Measurements on CsI (Pm-3m) find an electron affinity of 0.1 eV. The (001) face of rock-salt CsI (3.8 Å film) was studied in HSE06@PBE, where its electron affinity equals 1.28 eV.
A slab model of the (112̄0) surface of YB₂ (about 10 Å thick, with Al for the outermost Y) was studied in DFT-LDA, where its vacuum work function equals 5.20 eV.
Within LAK, the (110) face of monoclinic Na₂PS₃ (space group #12) (5.6 Å film) is found to have an electron affinity of 1.76 eV.
Within HSE, a freestanding sheet of Sb₂Te₃ is found to have an electron affinity of 4.33 eV.